Computed values

Compound; Symmetry; Theory; Result
BeAlVSiO6; Pna21; r²SCAN+U; magnetic moment 0.0 μB per atom
Mn7Se8; #12; r2SCAN meta-GGA; mean atomic volume 20 Å3/atom